Calculated properties

[DFT (PBEsol)] Hf2PdNi3Al2 (P3m1), (11-20) surface, 4.1 Å film: surface energy γ = 2.11 J m⁻²
[rVV10] Mo₂V₂S₅Se₃ (#1), substitutional Sb on the Mo site (next to 3 S and 3 Se), 1 in 4: density of states within about 0.4 eV of the Fermi energy = 0.589 states/eV per atom
[rev-vdW-DF2] PtSSe (#164), sheet, 1 layer (remark: doubtful): ionization energy = 6.46 eV
[MS-B86bl] Cd₂SeTe (#8), (010) slab, 11.1 Å film (remark: doubtful: it includes the strain energy of another functional's geometry): surface energy γ = 0.14 J m⁻²
[PET-OMat-S (machine-learned potential)] CaTi2O4-type magnesium aluminium oxide, substitutional Ag on the Al site, 1 in 12: ΔE_sub = 8.95 eV
[r2SCAN meta-GGA] A15 Mo₃Sn (#223), substitutional Au on the Mo site, 1 in 24: unit-cell edge length a = 5.106 Å, doped-site bond distance d_avg, averaged over the 14 nearest neighbours = 2.998 Å, atomic volume change ΔΩ/Ω0 = 0.740 %
[HSE06 hybrid DFT] ScInN₂ (#115), substitutional O on the N site, 1 in 16: theoretical width of the largest electronic gap close to EF = 2.052 eV, theoretical highest occupied to lowest unoccupied eigenvalue gap = 0.000 eV
[r2SCAN+D3(BJ)] HfTaTi₂Se₈ (#8): unit-cell edge length a = 13.78 Å, lattice constant b = 3.580 Å, unit-cell edge length c = 12.41 Å
[DFT-LDA] Y2NiIn (P4/mmm), (110) surface, 9.6 Å film (remark: doubtful: it includes the strain energy of another functional's geometry): surface energy γ = 1.13 J m⁻²
[MACE-MPA-0 (machine-learned potential)] YCo₂Ga₂ (#129), (100) slab, 6.0 Å film: surface energy γ = 1.45 J m⁻²
[DFT (PBEsol)] IrCoPtAl (#99), (110) slab, 3.9 Å film: work function = 5.06 eV
[r2SCAN meta-GGA] TaRuPd₂ (#123), substitutional Ni on the Ru site, 1 in 8: ΔE_sub = -0.27 eV
[r2SCAN meta-GGA] Ga5PAs2Sb2 (I-4m2), neutral Sb-on-As antisite, 30-atom cell: mean radial displacement of the defect's first coordination shell (positive outward) = 0.130 Å, maximum atomic displacement in the host lattice = 0.145 Å
[HSE06 hybrid DFT] LiTlZnSe₂ (#12), neutral Tl on the Zn site, 30-atom cell: theoretical width of the largest electronic gap close to EF = 1.001 eV, theoretical highest occupied to lowest unoccupied eigenvalue gap = 0.000 eV
[r2SCAN+D3(BJ)] ZrGe₅N₈ (#82), neutral N vacancy defect (next to 3 Ge), 28-atom cell, from the pure elements (remark: doubtful: it includes the strain energy of another functional's geometry): E_form = 2.75 eV
[AM05] Au12AgZn3 (P4/mmm), neutral Ag interstitial, 32-atom cell: density of states within about 0.4 eV of the Fermi energy = 0.259 states/eV per atom
[r2SCAN meta-GGA] Nb₅S₂ (#139), (110) slab, 9.5 Å film: surface energy γ = 1.55 J m⁻²
[HSEsol] Hg₃ZrSe₂Br₆ (#14), (001) slab, 20.3 Å film: conduction band minimum below the vacuum level = 4.44 eV
[DFT (PBEsol)] LaAu₂Ge₂ (#129), neutral O interstitial, 40-atom cell: density of states within about 0.4 eV of the Fermi energy = 0.343 states/eV per atom
[GAM] Ca2PtO4 (Pbam), S substituting for O (next to 2 Pt), 1 in 16 (remark: doubtful: it includes the strain energy of another functional's geometry): ΔE_sub = 1.38 eV
[HISS] Ag2Al (Cm): density of states within about 0.4 eV of the Fermi energy = 0.225 states/eV per atom
[DFT (PBEsol)] BaSi2 (P4332), Cd substituting for Si, 12.5% Cd: theoretical highest occupied to lowest unoccupied eigenvalue gap = 0.000 eV
[HISS] ScCuOS (R-3m), (11-20) surface, 3.6 Å film: conduction band minimum below the vacuum level = 3.04 eV
[r2SCAN+rVV10] V₂Al₃ (#83): density of states within about 0.2 eV of the Fermi energy = 0.630 states/eV per atom